Calculated properties

a-MoO3 surface (4.1 OH nm⁻²) representing the native oxide of molybdenum, tricarbonyl(trimethylenemethane)ruthenium adsorbed on a full inhibitor layer of butanethiol (bound by BuSH + OH* → C4H9S* + H2O; 4.1 per nm²), A = 1.46 nm², P = 10 Pa by transition-state theory on r2SCAN+rVV10 (remark: not checked against measurements; one patch of a glass that a learned potential made; with estimated vibrations) → log₁₀ of the equilibrium fractional surface coverage of the undissociated molecule at 250 °C, reactions excluded -7.3
monoclinic HfO2(001) (aminated, bridging NH2: 3.8 nm⁻², bridging OH: 3.8 nm⁻²), MoO2Cl2 adsorbed, A = 1.06 nm², P = 10 Pa by transition-state theory on r2SCAN+rVV10 (remark: not checked against measurements; the slab has a lower form) → log₁₀ of the equilibrium fractional surface coverage of the undissociated molecule at 250 °C, reactions excluded 0.0
SiO2 (amorphous, dried, strained exposed Si, 1.4 free OH/nm²), HfCl4 adsorbed on a full inhibitor layer of (dimethylamino)trimethylsilane (bound by SiMe3(NMe2) → SiC3H9* + C2H6N*; 0.7 per nm²), A = 1.45 nm², P = 10 Pa by transition-state theory on optB88-vdW//r2SCAN+rVV10 (remark: not checked against measurements; one patch of a glass that a learned potential made; the slab has a lower form; with estimated vibrations) → log₁₀ of the equilibrium fractional surface coverage of the undissociated molecule at 250 °C, reactions excluded -4.6
amorphous WO3 with 4.1 OH per nm² (a model of tungsten's native oxide), carrying the product of MoO2(acac)2 → MoO2(acac)* + acac*, H2 adsorbed, 1.46 nm² cell, gas at 10 Pa by transition-state theory on optB88-vdW//r2SCAN+rVV10 (remark: not checked against measurements; one patch of a glass that a learned potential made; the precursor's own reaction is doubtful) → log₁₀ of the equilibrium fractional surface coverage of the undissociated molecule at 250 °C, reactions excluded -7.3
bare W(110) surface, HfI4 adsorbed on a full inhibitor layer of butanethiol (bound by BuSH → C4H9S* + ½ H2; 6.1 per nm²), less one molecule per cell,, A = 1.48 nm², P = 10 Pa by transition-state theory on rev-vdW-DF2//r2SCAN+rVV10 (remark: not checked against measurements; the reference layer relaxed to a lower form; with estimated vibrations) → log₁₀ of the equilibrium fractional surface coverage of the undissociated molecule at 250 °C, reactions excluded -10.1
amorphous Al2O3 with 7.2 OH/nm², trimethylindium adsorbed on a full inhibitor layer of (dimethylamino)trimethylsilane (bound by SiMe3(NMe2) + H* → SiC3H9* + C2H7N; 2.7 per nm²), A = 1.11 nm², P = 10 Pa by transition-state theory on r2SCAN+rVV10 (remark: not checked against measurements; one patch of a glass that a learned potential made; the slab has a lower form; with estimated vibrations) → log₁₀ of the equilibrium fractional surface coverage of the undissociated molecule at 250 °C, reactions excluded -6.4
bare TiN(100), (1,3-cyclohexadiene)(p-cymene)ruthenium adsorbed on a full inhibitor layer of acetylacetone (enol) (bound by Hacac → C5H7O2* + ½ H2; 3.4 per nm²), 1.78 nm² cell, gas at 10 Pa by transition-state theory on optB88-vdW//r2SCAN+rVV10 (remark: not checked against measurements; its electronic state is in doubt; with estimated vibrations) → log₁₀ of the equilibrium fractional surface coverage of the undissociated molecule at 250 °C, reactions excluded -6.7
w-CoO(0001) with a bridging OH density of 5.7 × 10¹⁴ cm⁻² (Co native oxide model), HfCl4 adsorbed on a full inhibitor layer of 3-hexyne (bound by hexyne + H* → C6H11*; 2.8 per nm²), less one molecule per cell,, A = 1.40 nm², P = 10 Pa by transition-state theory on optB88-vdW//r2SCAN+rVV10 (remark: not checked against measurements; this method nearly closes the oxide's gap; with estimated vibrations) → log₁₀ of the equilibrium fractional surface coverage of the undissociated molecule at 250 °C, reactions excluded 0.0
clean (110) surface of NiAl, MoCl5 adsorbed on a full inhibitor layer of butanethiol (bound by BuSH → C4H9S* + ½ H2; 6.5 per nm²), A = 0.92 nm², P = 10 Pa by transition-state theory on rev-vdW-DF2//r2SCAN+rVV10 (remark: not checked against measurements; the adsorbed precursor is ionized, so this holds only at about one per cell; with estimated vibrations) → log₁₀ of the equilibrium fractional surface coverage of the undissociated molecule at 400 °C, reactions excluded -6.1
Cu2O(100) with 5.6 bridging OH per nm² (a model of copper's native oxide), HfCl4 adsorbed on a full inhibitor layer of 3-hexyne (bound by hexyne + H* → C6H11*; 2.8 per nm²), 1.43 nm² cell, gas at 10 Pa by transition-state theory on HSE06-D3(BJ)//r2SCAN+rVV10 (remark: not checked against measurements; it binds more strongly between the inhibitors; with estimated vibrations) → log₁₀ of the equilibrium fractional surface coverage of the undissociated molecule at 250 °C, reactions excluded -0.6
bare Cu(111) surface, bis(ethylcyclopentadienyl)ruthenium adsorbed on a full inhibitor layer of (dimethylamino)dimethyl(octyl)silane (bound by SiMe2(nOct)(NMe2) → SiC12H28N* + ½ H2; 1.3 per nm²), less one molecule per cell,, A = 1.48 nm², P = 10 Pa by transition-state theory on r2SCAN+rVV10 (remark: not checked against measurements; with estimated vibrations) → log₁₀ of the equilibrium fractional surface coverage of the undissociated molecule at 250 °C, reactions excluded -2.0
NH2/NH-terminated amorphous Si3N4 (4.3 NH2/nm², 4.3 NH/nm²), H2 adsorbed on a full inhibitor layer of butyltrihydroxysilane (bound by Si(nBu)(OH)3 + NH2* → SiC4H11O3* + NH3; 3.4 per nm²), A = 1.16 nm², P = 10 Pa by transition-state theory on ωB97M-V//r2SCAN+rVV10 (remark: r2SCAN+rVV10 missed its lab check on layers' densities and losses; one patch of a glass that a learned potential made; the slab has a lower form) → log₁₀ of the equilibrium fractional surface coverage of the undissociated molecule at 250 °C, reactions excluded -8.5
bare Ru(0001) surface, RuO4 adsorbed on a full inhibitor layer of butanoic acid (bound by nPrCOOH → C4H7O2* + ½ H2; 6.3 per nm²), less one molecule per cell,, A = 1.57 nm², P = 10 Pa by transition-state theory on optB88-vdW//r2SCAN+rVV10 (remark: not checked against measurements; it binds more strongly between the inhibitors; the adsorbed precursor is ionized, so this holds only at about one per cell; with estimated vibrations) → log₁₀ of the equilibrium fractional surface coverage of the undissociated molecule at 250 °C, reactions excluded -2.8
(2×1)-reconstructed Si0.5Ge0.5(100) with each dimer atom capped by one H, MoO2Cl2 adsorbed, A = 1.22 nm², P = 10 Pa by transition-state theory on optB88-vdW//r2SCAN+rVV10 (remark: not checked against measurements; one random arrangement of the alloy) → log₁₀ of the equilibrium fractional surface coverage of the undissociated molecule at 250 °C, reactions excluded -8.3
(OH + H)/Si(100)-(2×1) (1 OH and 1 H per dimer, all OH on the same side of the row), MoCl5 adsorbed on a full inhibitor layer of (dimethylamino)trimethylsilane (bound by SiMe3(NMe2) + H* → SiC3H9* + C2H7N; 3.4 per nm²), A = 1.18 nm², P = 10 Pa by transition-state theory on r2SCAN+rVV10 (remark: not checked against measurements; with estimated vibrations) → log₁₀ of the equilibrium fractional surface coverage of the undissociated molecule at 400 °C, reactions excluded -8.6
bare Co(0001), tricarbonyl(trimethylenemethane)ruthenium adsorbed on a full inhibitor layer of butylphosphonic acid (bound by BuPO3H2 → PC4H10O3* + ½ H2; 5.4 per nm²), 1.47 nm² cell, gas at 10 Pa by transition-state theory on rev-vdW-DF2//r2SCAN+rVV10 (remark: not checked against measurements; with estimated vibrations) → log₁₀ of the equilibrium fractional surface coverage of the undissociated molecule at 250 °C, reactions excluded -11.7
clean (110) surface of RuO2, HfCl4 adsorbed on a full inhibitor layer of aniline (bound by aniline → C6H6N* + H*; 1.7 per nm²), less one molecule per cell,, A = 1.18 nm², P = 10 Pa by transition-state theory on optB88-vdW//r2SCAN+rVV10 (remark: not checked against measurements; its electronic state is in doubt; r2SCAN+rVV10's magnetism here may be an artefact; with estimated vibrations) → log₁₀ of the equilibrium fractional surface coverage of the undissociated molecule at 250 °C, reactions excluded 0.0
Ge(100)-(2×1), with one H on each dimer atom, SiCl4 adsorbed, 1.28 nm² cell, gas at 10 Pa by transition-state theory on r2SCAN+rVV10 (remark: not checked against measurements) → log₁₀ of the equilibrium fractional surface coverage of the undissociated molecule at 250 °C, reactions excluded -9.2
hydroxylated monoclinic ZrO2(-111), with 4.5 bridging OH per nm², MoCl5 adsorbed on a full inhibitor layer of ethanol (bound by EtOH + OH* → C2H5O* + H2O; 4.5 per nm²), 1.33 nm² cell, gas at 10 Pa by transition-state theory on r2SCAN+rVV10 (remark: not checked against measurements; with estimated vibrations) → log₁₀ of the equilibrium fractional surface coverage of the undissociated molecule at 400 °C, reactions excluded -8.7
bare Pt(111) surface, MoO2Cl2 adsorbed on a full inhibitor layer of butanal (bound by butanal → C4H7O* + ½ H2; 5.4 per nm²), A = 1.67 nm², P = 10 Pa by transition-state theory on rev-vdW-DF2//r2SCAN+rVV10 (remark: not checked against measurements; the reference layer relaxed to a lower form; with estimated vibrations) → log₁₀ of the equilibrium fractional surface coverage of the undissociated molecule at 400 °C, reactions excluded -10.8